DFT results

With DFT-r2SCAN, we obtain for indium-doped 4H-SiC (P6_3mc) with [In_Si] = 7.6×10²⁰ cm⁻³ (1.56% of that sublattice) (periodic neutral impurity centers of 3m symmetry, hexagonal site with a first shell of 4 C, pristine r2SCAN lattice vectors, non-SOC calculation) (remark: not checked against measurements; another form is close in energy, and other methods may prefer it; its carriers are neither clearly free nor bound) a total magnetic moment per dopant of 0.23 Bohr magnetons, a local magnetic moment of In of 0.01 Bohr magnetons and a magnetic moment μNN on the neighbors of In of 0.06 Bohr magnetons. Calculations on 2H-WS2 (P63/mmc) with Cl on 6.25% of the S sites (2.3×10²¹ cm⁻³) (bulk layered crystal, periodic array of neutral dopants, at the undoped r2SCAN+rVV10 lattice, site symmetry 3m, no spin-orbit coupling) with LAK on r2SCAN+rVV10 geometries (remark: not checked against measurements; another form is close in energy, and other methods may prefer it; its carriers are neither clearly free nor bound) yield a total magnetic moment per dopant of 0.50 Bohr magnetons, a local magnetic moment of Cl of 0.03 Bohr magnetons and a magnetic moment μNN on the neighbors of Cl of 0.48 Bohr magnetons. With LAK on r2SCAN geometries, we obtain for MgZnO2 (Pmc21) with 12.5% of the Zn sites occupied by Sb (2.6×10²¹ cm⁻³) (ordered alloy, neutral dopant supercell, cell not relaxed after doping (undoped r2SCAN lattice), m site, no spin-orbit) (remark: not checked against measurements; the host is distorted throughout the cell; another form is close in energy, and other methods may prefer it) a total magnetic moment per dopant of 1 Bohr magnetons, a local magnetic moment of Sb of 0.37 Bohr magnetons and a magnetic moment μNN on the neighbors of Sb of 0.23 Bohr magnetons.